At the PBE0-D3(BJ)//ωB97X-D3(BJ) level, electron-impact dissociative attachment of CF₂BrI gas forming CF₂I and Br⁻ (remark: not checked against measurements) shows a 0 K thermochemical limit for the reaction of -0.65 eV.

According to B2GP-PLYP-D3(BJ)//ωB97X-D3(BJ), the gas-phase ion-pair formation e⁻ + PH2(OSiMe3) → PH2⁻ + OSiMe3⁺ (rearranged) + e⁻ (remark: not checked against measurements) has a 0 K thermochemical limit for the reaction of 8.76 eV.

At the PBE0-D3(BJ)//ωB97X-D3(BJ) level, the gas-phase dissociative ionization e⁻ + MoMeCl3 → MoCl3⁺ + CH3 + 2 e⁻ (remark: not checked against measurements) shows a 0 K thermochemical limit for the reaction of 11.24 eV.

According to r2SCAN-D4//ωB97X-D3(BJ), the gas-phase ion-pair formation e⁻ + MoMe6 → MoMe5⁺ (rearranged) + CH3⁻ + e⁻ (remark: not checked against measurements) has a 0 K thermochemical limit for the reaction of 7.48 eV.

At the r2SCAN-D4//ωB97X-D3(BJ) level, the gas-phase ion-pair process e⁻ + TiCl(NH₂) → TiCl⁺ + NH₂⁻ + e⁻ (remark: not checked against measurements) shows a 0 K thermochemical limit for the reaction of 10.58 eV.

At the r2SCAN-D4//ωB97X-D3(BJ) level, dissociative electron ionisation of an isolated TiCl₂(NH₂)₂ molecule into TiCl(NH₂)₂⁺, atomic chlorine and 2 outgoing electrons (remark: not checked against measurements) shows a 0 K thermochemical limit for the reaction of 11.49 eV.

According to B2GP-PLYP-D3(BJ)//ωB97X-D3(BJ), dissociative electron ionisation of an isolated InClI molecule into InI⁺, atomic chlorine and 2 outgoing electrons (remark: not checked against measurements) has a 0 K thermochemical limit for the reaction of 10.67 eV.

At the B2GP-PLYP-D3(BJ)//ωB97X-D3(BJ) level, the gas-phase dissociative ionization e⁻ + SnCl2(AsH3) → SnCl2⁺ + AsH3 + 2 e⁻ (remark: not checked against measurements) shows a 0 K thermochemical limit for the reaction of 10.39 eV.

At the r2SCAN-D4//ωB97X-D3(BJ) level, the gas-phase dissociative electron attachment e⁻ + AlBr3(CO) → AlBr3⁻ + CO (remark: not checked against measurements) shows a 0 K thermochemical limit for the reaction of -1.10 eV.

According to ωB97M-V//ωB97X-D3(BJ), the gas-phase dissociative ionization e⁻ + WSCl2 → WCl2⁺ + S + 2 e⁻ (remark: not checked against measurements; a ground state's spin is unsure) has a 0 K thermochemical limit for the reaction of 13.48 eV.

According to ωB97M-V//ωB97X-D3(BJ), the gas-phase dissociative electron attachment e⁻ + GeCl3(Me-amd) → GeCl2(Me-amd)⁻ (rearranged) + Cl (Me-amd: N,N'-dimethylacetamidinato) (remark: not checked against measurements) has a 0 K thermochemical limit for the reaction of 0.68 eV.

At the ωB97M-V//ωB97X-D3(BJ) level, the gas-phase ion-pair formation e⁻ + SiF3(StBu) → SiF2(StBu)⁺ + F⁻ + e⁻ (remark: not checked against measurements) shows a 0 K thermochemical limit for the reaction of 10.61 eV.

At the CCSD(T)//ωB97X-D3(BJ) level, the gas-phase dissociative ionization e⁻ + SiH(OH)2 → SiH(OH)⁺ + OH + 2 e⁻ (remark: not checked against measurements) shows a 0 K thermochemical limit for the reaction of 12.69 eV.

According to PBE0-D3(BJ)//ωB97X-D3(BJ), the gas-phase DEA channel SiH(NCO) + e⁻ → SiH⁻ + NCO (remark: not checked against measurements) has a 0 K thermochemical limit for the reaction of 3.31 eV.

According to B2GP-PLYP-D3(BJ)//ωB97X-D3(BJ), the gas-phase dissociative ionization e⁻ + Hf(NMe2)2(OH) → Hf(NMe2)(OH) + NMe2⁺ + 2 e⁻ (remark: not checked against measurements; a ground state's spin is unsure; the ion is taken intact, though it has a lower isomer) has a 0 K thermochemical limit for the reaction of 12.58 eV.

According to r2SCAN-D4//ωB97X-D3(BJ), the gas-phase dissociative electron attachment e⁻ + CH2tBu → tBu⁻ + CH2 (parent molecule: neopentyl radical) (remark: not checked against measurements) has a 0 K thermochemical limit for the reaction of 3.94 eV.